Simulation summary

With HSE06 on r²SCAN geometries, we obtain for an O atom (bonded to 2 Ga and 1 Zn; 2.44 Å from the defect) at an O vacancy holding one H (charge -1; as H on metal; the missing O was bonded to 2 Ga and 1 Zn; nearest metals Ga at 1.2 Å, Ga at 1.8 Å, Zn at 2.1 Å, Ga at 3.4 Å and Ga at 3.7 Å) in amorphous Ga-Zn oxide (Ga:Zn = 1:1) (remark: such values missed their lab check; a learned potential made the glass; metals trap two of the electrons; the sign means little, as η is near 1) an electric quadrupole coupling constant C_Q of the O-17 nucleus of 3.77 MHz.

With r²SCAN ΔSCF on r²SCAN+rVV10 geometries, we obtain for a C atom (in C9H21O3Ti; bonded to 3 H and C; one of 6 alike) of the adsorbed product of the step Ti(OiPr)4 → Ti(OiPr)3* + OiPr* on bare TiN(100) (coverage 0.86 per nm²) (remark: not checked against measurements; not fully relaxed in its magnetic state; the product may have lower forms; the hole is probably overscreened in this small cell) a core-level C 1s binding-energy shift (relative to C bonded to 3 H and C in gaseous Ti(OiPr)4, after adding the adsorbate-free surface's work function) of -1.22 eV and a final-state (screening) part of the C 1s shift (relative to C bonded to 3 H and C in gaseous Ti(OiPr)4, after adding the adsorbate-free surface's work function) of -1.77 eV.

Calculations on the band of the C-H stretch of CH bonded to two C and Cu (4 modes per cell) at the reacting site after the step RuCp2 → Ru(C5H5)* + C5H5* on uncovered (111) face of copper (slab model with a cell area of 0.9 nm²) with r²SCAN+rVV10 (remark: such values missed their lab check in r2SCAN+rVV10; the product may have lower forms) yield an ω_harm (lowest mode of the band) of 3162 cm⁻¹ and a maximum harmonic wavenumber among the band's modes of 3187 cm⁻¹.

Calculations on a zirconium-for-magnesium substitution in MgO [Fm3̄m, No. 225] (defect charge 0, spin quantum number 1, local symmetry approx. D4h) with r²SCAN on HSE06 geometries yield a N↑ − N↓ summed over all Mg atoms of 0.17 electrons, a N↑ − N↓ summed over all O atoms of 0.53 electrons and a N↑ − N↓ summed over all Zr atoms of 1.31 electrons.

Calculations on the recoil ejection of Si(OH)2 from the surface of siloxane-reconstructed bare α-quartz SiO₂(0001) after addition of HF at 4.9 nm⁻² (outward momentum normal to the surface imparted to the entire Si(OH)₂ moiety, attached via 2 Si–O bonds with its Si lying 1.32 Å beneath the topmost atom, 1.44 nm² simulation cell, 0 K) with DFT-r2SCAN (remark: not checked against measurements) yield an unrelaxed binding energy of Si(OH)₂ (cost of removal as a neutral unit, all atoms fixed) of 11.52 eV.

With DFT-r2SCAN, we obtain for a potassium-for-scandium substitution in ordered Sc₀.₁₂₅Al₀.₈₇₅N [Cm, No. 8] (alloy with ordered site occupancies) a net atomic charge of K from Bader analysis, defect charge state -2 of 0.67 e.

With PBEsol on HSE06 geometries, we obtain for a magnesium–nitrogen defect pair (Mg_{In}–N_{O}) in bixbyite In₂O₃ [Ia3̄, No. 206] (charge +1, spin 1/2, on the In site with 6 O at a mean 2.19 Å, about C1 symmetry, nucleus: In with 5 O at 2.12 to 2.24 Å and 1 N at 2.29 Å, 2.29 Å from the atom with the most spin) an integrated spin magnetization in the atom's Voronoi volume of -0.001 electrons.

Calculations on Ta on Hf's site in HfZrO4 [Pc] (polar orthorhombic phase, Hf and Zr in alternate (001) planes, charge -2, spin 1/2, about C1 symmetry, nucleus: O with 2 Zr at 2.03 to 2.12 Å and 1 Ta at 2.06 Å, 2.06 Å from the atom with the most spin) with DFT-HSE06 (remark: this charge is never the stable one) yield a ¹⁷O HFC principal value A_ii (lowest in magnitude) of 2.90 MHz, a ¹⁷O principal hyperfine coupling constant (middle by magnitude) of 3.99 MHz, a largest-magnitude principal value of the ¹⁷O hyperfine tensor of -11.8 MHz and an A_iso^core(¹⁷O) of 2.69 MHz.

With DFT-r2SCAN, we obtain for a chromium interstitial defect in rhombohedral AlF₃ (remark: the guest may have taken a host atom's site; may be far off, from a poor partition) a net atomic charge of Cr from Bader analysis, defect charge state -1 of 0.59 e.

Calculations on a phosphorus–scandium defect pair (P_{C}–Sc_{Si}) in 4H-SiC (on the quasi-cubic site of C and the quasi-cubic site of Si, net spin 1 μB at charge +1 and 0 μB at charge 0) with HSE06 + one-dimensional multiphonon theory (remark: near or past the s-wave limit, so it only shows fast capture; such values missed their lab check badly, and real capture can be far faster) yield a hole capture cross section by direct multiphonon emission at 300 K for the defect in charge state 0 of 3.8e-14 cm², a hole capture cross section by direct multiphonon emission at 150 K for the defect in charge state 0 of 5.5e-14 cm², a hole capture cross section by direct multiphonon emission at 450 K for the defect in charge state 0 of 2.9e-14 cm², a hole capture coefficient C_p at 300 K by direct multiphonon capture, initial charge state 0 of 3.4e-07 cm³/s and a thermal activation energy of σ_p near 300 K, hole capture by the defect in charge state 0 of -0.02 eV.

Calculations on one Sc atom filling a monovacancy 3.9 Å beneath the Pd(100) surface with rev-vdW-DF2 (remark: this method missed its lab check on pure metals) yield a Sc-for-Pd substitution energy vs. solid scandium and palladium of -3.76 eV.

Calculations on As on B's site next to Si on B's site in cubic BAs [F-43m] (in its lowest form at each charge) with DFT-r2SCAN (remark: not checked against measurements) yield a (0/-1) level relative to the valence band maximum of 1.26 eV, a shift per unit pressure of the (0/-1) defect level measured from the valence band edge, E_T − E_V of -1 meV/GPa and a shift per unit pressure of the (0/-1) trap depth measured from the conduction band edge, E_C − E_T of -6 meV/GPa.

Calculations on the reaction Ni(CH2CHCH2)(Cp)* → Ni(CH2CCH2)(Cp)* + H* on Si-terminated NiSi2(111) precovered with 5.2 CH3 per nm² (periodic surface cell of 1.15 square nanometres) with rev-vdW-DF2 (remark: DFT didn't follow the whole path) yield a r(C···H) of the scissile bond in the transition structure of 1.49 Å, a ν_imag of the transition state (magnitude, slab frozen) of 1069 cm⁻¹, a net adsorbate charge at the transition state from Bader analysis of -0.84 e and a zero-point energy correction to the forward activation energy of -0.21 eV.

Calculations on the thermal ALD cycle WF₆ / purge / Zn(C₂H₅)₂ / purge for W on W(110) (doses: 10 Pa for 2 s then 100 Pa for 10 s, with 5 s purges) with a mean-field microkinetic model on RPBE//rev-vdW-DF2 (worse than guessing on published processes) (remark: this model missed its lab check; no growth of W, with solid C favoured; that may be false, as this functional puts deposition too far uphill) yield a net W growth per cycle at 200 °C of 0.00 atoms/nm², a net W growth per cycle at 300 °C of 0.00 atoms/nm² and a net W growth per cycle at 400 °C of 0.00 atoms/nm².

With optB88-vdW on rev-vdW-DF2 geometries, we obtain for an ordered monolayer of the thiol C6H5F9S (R-SH → RS* + ½ H2, R = 1H,1H,2H,2H-perfluorohexyl) on clean Ir(111) single-crystal surface (grafting density 3.14 molecules/nm², 2 per simulation cell) (remark: not checked against measurements; a thicker slab probably binds a little more strongly) a ΔE_rxn per molecule (vs uncoated surface + gas, negative if favourable) of -2.35 eV.

With DFT-PBEsol, we obtain for a cluster of 5 iron atoms on hydroxylated monoclinic HfO₂(1̄11) with terminal and bridging OH densities of 2.3 and 2.3 per nm² (lowest-lying isomer found, unreacted with the support) (remark: the same calculation in r2SCAN+rVV10 missed its lab check; rests on an intact structure that is metastable against reacting with the surface; a cluster reacted with the surface in this method; the flat form isn't level) a −E_form per atom of the adsorbed cluster, relative to isolated adatoms (positive = stable) of 1.49 eV, a formation energy per metal atom (reference: bulk metal) of 2.03 eV, an E_b/n relative to isolated gas-phase atoms (positive = bound) of 3.63 eV and an E_3 + E_2 − E_N (adsorbed clusters, N the total number of atoms) of 2.27 eV.

With DFT-HSE06, we obtain for a potassium interstitial defect in zinc-blende BN (at the energy minimum of the migration path) (remark: a rival form or path lies close; not checked against measurements) a relaxation volume for q = +1, E_F at the VBM of 18.7 Å³ and a relaxation volume at charge +1, Fermi level at the bottom of the conduction band of 19.2 Å³.

Calculations on an arsenic–carbon defect pair (As_{Ge}–C_{Ge}) in alpha-Ge (total magnetic moment 1 μB for q = 0 and 0 μB for q = -1) with DD-r²SCAN (remark: the pair isn't bound at some charges; such barriers missed their lab check, and real ones can be far lower) yield an activation barrier for capture of an electron at charge 0, Marcus model of 0.00 eV and a Marcus barrier for hole capture in charge state -1 of 0.43 eV.

Calculations on the aqueous cleavage of the Si-Si bond of SiH3-SiH3 (a cluster model of silicon) by water (1 further explicit water, in pure water, direct path with no adduct) with r²SCAN-D4/SMD//B3LYP-D4 (remark: this method missed its lab check) yield a Gibbs free energy of association of the separated reactants into the reactant complex at 25 °C of 19.4 kJ mol⁻¹, a G_rel(TS) referenced to separated reactants, Si-O bond making, Si-Si bond breaking plus H transfer, 25 °C of 149.9 kJ mol⁻¹ and a free energy of the product complex with respect to the isolated reactants at 25 °C of -52.0 kJ mol⁻¹.

With rev-vdW-DF2, we obtain for RuCl₂(CO)₃ adsorbed on Ru(0001) with an Al precoverage of 13.2 nm⁻² (periodic surface cell of 1.59 square nanometres) (remark: an adsorbed state may be short-lived; it may split as it lands; the search may have missed a lower arrangement of the layer) a net atoms-in-molecules (AIM) charge of the adsorbate of -2.93 e, a ΔΦ (after minus before adsorption) of 0.30 eV and a largest harmonic frequency of the adsorbed species of 2014 cm⁻¹.

Calculations on Fe substituting for In at the (110) antiphase boundary in InP [F4̄3m, No. 216] (with an in-plane translation away from the ideal structure, q = 0) with DFT-r2SCAN (remark: not checked against measurements; an electronic state is unsure; the reference site may not be converged; the guest's magnetic state differs between sites) yield an E_seg at the site nearest the fault plane, negative for binding of 0.004 eV.

With PBEsol ΔSCF on HSE06 geometries, we obtain for an O atom (bonded to 1 H at 0.96 Å, 1 Si at 1.67 Å and 1 Hf at 2.30 Å; bonded to the added H; 0.9 Å into the amorphous SiO2 from the interface) at interstitial H (charge +1; 1.4 Å into the amorphous SiO2 from the interface) in a stack of (100)-oriented orthorhombic HfO₂ on amorphous SiO₂ (remark: atoms' shifts narrowly missed their lab check; one small model of the interface) a defect-induced shift in the O 1s binding energy of the same atom of 3.26 eV, an O 1s chemical shift due to initial-state effects, relative to the same atom in the defect-free system of 2.52 eV and an O 1s chemical shift due to final-state effects, relative to the same atom in the defect-free system of 0.74 eV.

Calculations on Si–Ge bond oxidation by aqueous H₂O₂/HCl in the SiH(GeH₃)₂-GeH₃ cluster model of SiGe (microsolvated by 3 additional waters, 1 M etchant with its components preassociated, oxidation in a single step) with ωB97M-V/SMD//B3LYP-D4 (remark: this method missed its lab check) yield an electronic energy of the entrance-channel complex relative to the separated-reactant asymptote of -26.1 kJ mol⁻¹, an electronic energy of the transition state relative to the separated reactants (Si-O forms, Ge-O forms, Si-Ge breaks, O-O breaks and 2 H transfers) of 89.4 kJ/mol and a ΔE_el(separated reactants → product complex) of -450.5 kJ mol⁻¹.

With DFT-r2SCAN, we obtain for As on Al's site near the interface of Al2O3 on cation-terminated In0.5Ga0.5As(001) (5.8 Å into the amorphous Al2O3 from interface 1, the upper cation-terminated (001) face of In0.5Ga0.5As against Al2O3, at a site bonded to 5 O, Fermi level at the VBM of In0.5Ga0.5As, against grey As and fcc Al) (remark: one site in one model; not checked against measurements) a defect formation energy in charge state +2 of 6.66 eV and a defect formation energy in charge state +1 of 6.91 eV.

With rev-vdW-DF2, we obtain for the elementary step *Hf(NH)F₂ → *Hf(HF)NF on the Hf/N-terminated (100) surface of HfN (remark: this method puts whole depositions too far uphill) a ΔE_rxn (species adsorbed separately) of 2.64 eV.

Calculations on an O atom (bonded to 2 In and 2 Zn at 2.02 to 2.31 Å) in amorphous In-Zn oxide (In:Zn = 1:3) (defect-free, quenched sample 6) with r²SCAN with semicore states (remark: such values missed their lab check; a learned potential made the glass) yield an electric quadrupole coupling constant C_Q of the O-17 nucleus of 3.78 MHz.

With DFT-r2SCAN, we obtain for hexagonal wurtzite CdSe (P6₃mc) containing 2.4×10²⁰ I per cm³ on Se sites, 1.39% of them (ordered neutral dopants, r2SCAN+rVV10 lattice parameters of the pristine host, spin-orbit coupling neglected) (remark: the same calculation in HSE06 missed its lab check) an optical effective mass along the c axis (undoped host, rigid bands, same electron concentration) of 0.243 mₑ and a free-carrier optical mass for light polarized perpendicular to c (rigid-band host, equal electron concentration) of 0.270 mₑ.

With ωB97M-V with measured sublimation enthalpies and rev-vdW-DF2's formation energy of the solid, we obtain for the reaction 2 Ni(dmap)2(g) + SiHCl3(g) + H2(g) → Ni2Si(s) + 2 Hdmap(g) + 2 CH3N(CH3)CH2C(CH3)O(g) + 3 HCl(g) (Hdmap: 1-dimethylamino-2-propanol, dmap: 1-dimethylamino-2-propoxide) (remark: this method missed its lab check) a ΔH_298K for the reaction of 0.45 eV.

With rev-vdW-DF2, we obtain for the adsorbate reaction SiF* + H* ⟶ HF* + Si* on the (100) surface of rhodium (remark: not checked against measurements) a ΔE_rxn (species adsorbed separately) of 1.88 eV.

Calculations on the reaction S-S + H2O → S-OH + H-S of one molecule with one S-S bond in a-GeS₂ (3 typical bonds, averaged) with PBE0-D3(BJ) on r²SCAN+rVV10 geometries (remark: barely checked against measurements; a learned potential made the glass; probably about 0.2 eV too low, to judge by coupled cluster on molecules; many such bonds gave no path) yield a saddle-point energy (isolated molecule + pristine glass taken as zero) of 2.79 eV and a transition-state energy above the molecule's lowest state beside the bond of 3.09 eV.

Calculations on an N atom (bonded to 2 C and Si, and to Si of the surface) of intact adsorbed SiMe3(NMe2) on clean (101̄0) surface of β-Si₃N₄ (at a coverage of 0.76/nm²) with PBEsol ΔSCF on r²SCAN+rVV10 geometries (remark: its lab check passed, but had no case like this; a bond of the surface opens) yield a N 1s binding energy (referenced to the vacuum level of the adsorbate-free surface, calibrated to one measured line) of 406.60 eV and a N 1s CLS relative to the substrate component of 2.94 eV.

Calculations on HfS2 (P-3m1) with Cl on 1.04% of the S sites (3.1×10²⁰ cm⁻³) (bulk layered crystal, periodic array of neutral dopants, at the undoped r2SCAN+rVV10 lattice, no spin-orbit coupling) with r²SCAN on r²SCAN+rVV10 geometries (remark: not checked against measurements) yield a number of conduction-band electrons per donor of 1.